Formula	Symmetry	Case	Method	Substitutional energy [eV]
MgSc2CSb	P2/m, monoclinic	substitutional B impurity at the C site (B_C), on 1 of 6 sublattice sites	DFT-r2SCAN	0.8